{"formula": "wurtzite CdSe", "sg": "P63mc", "xc": "HSE06@PBE", "calculated band gap [eV]": 1.45, "measured": "band gap = 1.7 eV (bulk)"}
{"formula": "trigonal WMo7N8", "sg": "P3m1", "case": "-3% (0001) biaxial strain", "xc": "PBE", "calculated band gap [eV]": 0.00}